Computed values

PET-MAD-S 1.6 (machine-learned potential) gives Zr$_{4}$N$_{3}$ in Cmmm, no. 65 a formation energy of -1.75 eV atom⁻¹.
rev-vdW-DF2 predicts that RuNi$_{3}$Al$_{4}$ in P4/mmm, no. 123 has a formation energy of -0.69 eV atom⁻¹.
PET-OMat-S (machine-learned potential) gives SrVFeP$_{2}$ in I$\bar{4}$m2, no. 119 a formation energy of -0.81 eV atom⁻¹.
r²SCAN predicts that Pt$_{3}$Ni$_{3}$GeSi$_{2}$ in I$\bar{4}$m2, no. 119 has a formation energy of -0.50 eV atom⁻¹.